At the PBEsol ΔSCF on r2SCAN+rVV10 geometries level, a C atom (bonded to 3 H and N; one of 6 alike) of intact adsorbed Al(NMe2)3 on RuAl(110) (clean surface) (adsorbed at an areal density of 1.00/nm²) (remark: not checked against measurements) shows a core-level C 1s binding-energy shift (relative to C bonded to 3 H and N in gaseous Al(NMe2)3, after adding the adsorbate-free surface's work function) of -0.80 eV.
According to scalar-relativistic r2SCAN, a pair of neutral Al and Ga atoms in vacuum (pair potential normalized to the Coulomb repulsion of the bare nuclei, lowest electronic state obtained) (remark: not checked against measurements) has an interatomic screening function at 0.2 Å separation of 0.265, an interatomic screening function at 0.25 Å separation of 0.209, an interatomic screening function at 0.3 Å separation of 0.164, an interatomic screening function at 0.35 Å separation of 0.130, an interatomic screening function at 0.4 Å separation of 0.103 and an interatomic screening function at 0.45 Å separation of 0.0833.
According to r2SCAN+rVV10, MgCp2 adsorbed on bare Co(0001) (molecular adsorbate, areal density 1.19 nm⁻²) (remark: partly dissociated, with a bond stretched by over 18%; at best metastable, as a reacted form is lower in r2SCAN+rVV10) has an E_def,surf of 0.33 eV, a deformation energy of the adsorbate of 3.27 eV, an interaction term of the adsorption energy, with adsorbate and surface in their deformed geometries of -5.15 eV and an E_c^nl contribution to E_ads of -0.97 eV.
According to r2SCAN-D4//ωB97X-D3(BJ), e + Te(NH₂) → Te+ + NH₂- + e (ion-pair production, gas phase) (remark: not checked against measurements) has an E_th (thermochemical, 0 K) of 10.67 eV.
According to RPBE//rev-vdW-DF2, CH* on Si-precovered Ir(111), 16.5 Si nm⁻² (surface cell area 1.03 nm²) (remark: the same calculation in rev-vdW-DF2 missed its lab check on clean surfaces; the surface itself rearranges; the layer rearranges into a lower form than its reference; the layer has a lower arrangement that the search missed; the layer is metastable) has a formation energy referenced to gas-phase CH₄ and H₂ of 0.44 eV and a change in adsorption energy relative to the clean surface (positive = weaker binding) of -0.38 eV.
At the LAK ΔSCF on r2SCAN geometries level, an In atom (with a share of the trapped electrons; neighbours O at 2.11, 2.13, 2.27 and 2.56 Å; nearest metal In at 2.94 Å; 3.6 Å from the defect) at interstitial H (charge -1; as a hydroxyl; nearest metals Zn at 2.2 Å, Ga at 2.2 Å, Ga at 2.6 Å, Zn at 2.8 Å and In at 3.1 Å) in amorphous InGaZnO₄ (remark: not checked against measurements; a learned potential made the glass; metals trap two of the electrons, and in HSE06 such forms are almost never as stable as charge +1; includes a lasting rearrangement of the glass; without the cell's charged background, about 0.2 eV higher per unit of positive charge) shows an In 3d XPS binding energy shift vs. the mean over In atoms in the defect-free film of -0.30 eV.
According to PBEsol, polar orthorhombic (Pca21) HfO₂ with Y on 6.25% of the cation sites and compensating vacancies on 1.56% of the O sites ((111) film, +1% biaxial strain, one Hf₃₀Y₂O₆₃ SQS) (remark: not checked against measurements) has a unit-cell parameter a of 5.259 Å, a b of 5.054 Å and a unit-cell dimension along the c axis of 5.091 Å.
According to LC-ωPBE-D3(BJ)/SMD//B3LYP-D4, the cleavage of the In–N bond by H₃PO₄ in water for the In(OH)₂(H₂O)-NHIn(OH)₂(H₂O) cluster model of InN (3 additional explicit water molecules, 1 M etchant, pathway in which the metal first binds the incoming group) (remark: this method missed its lab check; the metal has fewer neighbors than in many solids, so may react far more easily than its film; the metal may hold too few waters; ωB97M-V's barriers on metals are below measured ones; forms with a further bridge, which can be much lower, were left out) has a ΔG‡ at 25 °C (maximum rise in G from the reactants or any prior minimum) of 82.0 kJ mol⁻¹ and a common logarithm of the transition-state theory (TST) rate per bond per second in 1 molar etchant at 25 °C of -1.6.
At the optB88-vdW//r2SCAN+rVV10 level, the reaction Hf(NEtMe)4 → Hf(NEtMe)3* + NEtMe* (Hf(NEtMe)4 = tetrakis(ethylmethylamido)hafnium) at a full inhibitor layer of butylphosphonic acid (bound by BuPO3H2 → PC4H10O3* + ½ H2; 5.7 per nm²), less one molecule per cell, on pristine Ru(0001) (1.57 nm² supercell) (remark: not checked against measurements; a surface atom is drawn up, over an unknown barrier; from a constrained structure, not a true saddle; the reference layer relaxed to a lower form) shows an energy of the transition state with respect to the separated reactants of 5.61 eV, a surface reaction barrier starting from the adsorbed state of 6.55 eV and a transition-state destabilization by the inhibitor (positive if raised), inhibited minus uninhibited surface at their respective best sites of 7.92 eV.
At the optB88-vdW//r2SCAN+rVV10 level, H2 adsorbed on a full inhibitor layer of (dimethylamino)trimethylsilane (bound by SiMe3(NMe2) + H* → SiC3H9* + C2H7N; 3.4 per nm²) on OH-terminated amorphous TiO₂ (4.1 OH nm⁻²) (1.46 nm² supercell) (remark: r2SCAN+rVV10 missed its lab check on layers' densities and losses; one patch of a glass that a learned potential made) shows an adsorption energy for molecular (undissociated) adsorption, negative if favorable of -0.14 eV.
At the LC-ωPBE-D3(BJ)/SMD//B3LYP-D4 level, the aqueous-phase scission of the Si-C linkage by HF₂⁻ in the SiF₃-CH₃ cluster representing an organosilicate low-κ dielectric (4 extra explicit H2O, [etchant] = 1 M, associative pathway) (remark: this method missed its lab check) shows a ΔG(separated reactants → product complex) at 25 °C of -120.6 kJ mol⁻¹.
At the RPBE//r2SCAN+rVV10 level, the reaction N-H* + Hf(NEtMe)4 → N-Hf(NEtMe)3* + HNEtMe (first ligand exchange) on β-Si₃N₄(0001), surface coverage 6.0 NH₂ nm⁻² and 6.0 NH nm⁻² (1.50 nm² surface cell) (remark: not checked against measurements) shows a ΔE_ads before reaction (negative if bound) of 0.64 eV, a reaction energy from separated reactants to separated products of 0.56 eV, an E(separated products, best site found) − E(separated reactants) of 0.72 eV and a pre-desorption reaction energy, from separated reactants to adsorbed products of 2.13 eV.
According to HSE06 on r2SCAN geometries, an O atom (bonded to 2 In and 1 Ga at 1.83 to 2.18 Å) in amorphous phase of In-Ga-Zn-O with 2:1:1 cation stoichiometry (defect-free, melt-quenched sample 4) (remark: such values missed their lab check; a learned potential made the glass) has a ¹⁷O quadrupolar coupling constant C_Q of 4.19 MHz.
According to harmonic transition-state theory on optB88-vdW//rev-vdW-DF2, the MoOCl₄ + SiCl₃ → MoOCl₃ + SiCl₄ reaction with all species adsorbed on the Si-terminated (112) surface of the tetragonal phase of MoSi₂ (remark: the same calculation in rev-vdW-DF2 missed its lab check on barriers; a lower path, on which other bonds change too, may exist; a much lower path may exist; further bonds break past the saddle) has a log10 of the backward rate constant in site⁻¹ s⁻¹ at 300 °C and unit coverages of -1.2.
According to DD-PBE0 on r2SCAN geometries, an Mo atom inserted into amorphous Si₄O₅N₂ (E_F halfway between the valence and conduction band edges) (remark: not checked against measurements; a learned potential made the glass; no lower charge was tried) has an equilibrium charge state of 0.00 e.
According to r2SCAN+rVV10, wurtzite-type AlN containing Si at 6.25% of cation sites and charge-balancing cation vacancies at 2.08% of cation sites (film orientation (0001), +1% biaxial strain, single quasi-random Al₄₄Si₃N₄₈ supercell, mono-domain) (remark: not checked against measurements) has an e33 of 1.70 C/m², an e31 of -0.52 C/m², an e15 of -0.25 C/m² and an effective piezoelectric stress coefficient e31,f of a clamped film of -1.03 C/m².